DFT results

We ran MACE-MPA-0 (machine-learned potential) on V3O4 in #139 and found that its mean atomic volume is 11.0 Å^3/atom.

We ran SevenNet-0 (machine-learned potential) on ZrPtNiCu in #47 and found that its G_H is 49.08 GPa, its Hill-averaged Young's modulus is 132.9 GPa, its Poisson's ratio (Voigt–Reuss–Hill average) is 0.354, its longitudinal sound velocity v_l (polycrystalline) is 4.407 km/s, its polycrystalline shear wave velocity is 2.094 km/s and its Debye temperature Θ_D from the average sound velocity is 283.4 K.